First-principles data

| Compound | Space group | Method | Result |
|---|---|---|---|
| CoLa2RaS5 | I4/mcm | r2SCAN meta-GGA | electron effective mass for density of states calculations 3.6 mₑ; N_c at 300 K 1.7e+20 cm⁻³; energy distance to the next-lowest conduction band with the same spin orientation 0.41 eV; hole effective mass m_p* 1.8 mₑ; density of states effective mass of holes 3.6 mₑ; effective DOS N_v (T = 300 K) 1.7e+20 cm⁻³ |
| MgBa2F6 | I4/mmm | r2SCAN + SOC | valence-band spin-splitting energy 0.00 meV; valence-band spin-splitting coefficient α 0.00 eV Å; conduction-band spin splitting Δ_c 0.00 meV; conduction-band spin-splitting constant α 0.00 eV Å |
| Pt4Rh4Nb | I4/mmm | r2SCAN meta-GGA | imaginary part of the interband dielectric function at 3 eV 24; imaginary part of the interband dielectric function at 5 eV 6.5 |
| Zn3PdSr2 | Pmm2 | r2SCAN meta-GGA | elastic stiffness constant C11 49.9 GPa; elastic stiffness constant C12 29.1 GPa; elastic stiffness constant C13 29.5 GPa; elastic stiffness constant C22 82.8 GPa; elastic stiffness constant C23 45.0 GPa; elastic stiffness constant C33 80.1 GPa |
| Cu2RhY8 | C2/m | r2SCAN meta-GGA | (ρλ)_max (worst transport axis) 40.5 ×10⁻¹⁶ Ω m²; current spin polarization 14 % |
| GdCoGa2 | Cmmm | r2SCAN meta-GGA | V/N 18.2 A^3/atom |
| WP4O12 | C2/c | r2SCAN+U | calculated energy band gap 2.34 eV |
| SnZn2Zr2 | Cmmm | r2SCAN meta-GGA | mean ε2 over 800–2500 nm (interband only, no Drude term) 32 |
| C16H15CdClN2O2S | P-1 | r2SCAN+rVV10 | electron mass parallel to the a-axis 3.2 mₑ; m_e* at 6° from b 26 mₑ |
| ZnMgSrBa | P4mm | r2SCAN meta-GGA | free-carrier plasma energy without interband screening 3.51 eV; lowest of the three principal unscreened plasma energies 2.69 eV; position of the lowest plasmon resonance 8.52 eV; plasmonic quality factor −ε_1/ε_2 at 633 nm 0.36; solar absorptance at zero transmittance 36 %; daylight transmission at 10 nm thickness 36 % |
| TiTe3 | P21/m | r2SCAN+rVV10 | (ρλ)_max (worst transport axis) 299 ×10⁻¹⁶ Ω m² |
| Ga4In3Au4 | Immm | r2SCAN meta-GGA | number of 5d electrons per gold atom in filled states 9.5; centre of gravity of the occupied Au 5d states with respect to the Fermi energy -5.21 eV; number of 5s electrons per indium atom in filled states 1.4; centre of gravity of the occupied In 5s states with respect to the Fermi energy -4.67 eV; number of 5p electrons per indium atom in filled states 1.7; centre of gravity of the occupied In 5p states with respect to the Fermi energy -4.16 eV |